Calculated properties

- monoclinic HfO2 (space group P21/c), Au on Hf's site, net spin 1 μB at charge -4 and 0 μB at charge -5: HISS (remark: it has rearranged away from the named sites; one charge is never the lowest (negative U); an unsure charge correction; such values missed their lab check) structural relaxation energy of the q = -4 state from the atomic positions of the q = -5 state 1.27 eV, dimensionless Huang–Rhys coupling constant S for the defect relaxing in charge state -4 from its charge -5 geometry 59, ħω_eff, charge state q = -4, along the -4/-5 configuration coordinate 18 meV, structural relaxation energy of the q = -5 state from the atomic positions of the q = -4 state 1.52 eV, dimensionless Huang–Rhys coupling constant S for the defect relaxing in charge state -5 from its charge -4 geometry 63, ħω_eff, charge state q = -5, along the -4/-5 configuration coordinate 21 meV
- α-quartz SiO2, O_i center, N↑ − N↓ equivalent to 0 μB at q = 0 and 1 μB at q = -1: hybrid DFT (HSE06) (remark: a lower electronic state was found; such values missed their lab check) structural relaxation energy of the q = 0 state from the atomic positions of the q = -1 state 3.55 eV, dimensionless Huang–Rhys coupling constant S for the defect relaxing in charge state 0 from its charge -1 geometry 99, ħω_eff, charge state q = 0, along the 0/-1 configuration coordinate 34 meV, ħω_eff, charge state q = -1, along the 0/-1 configuration coordinate 51 meV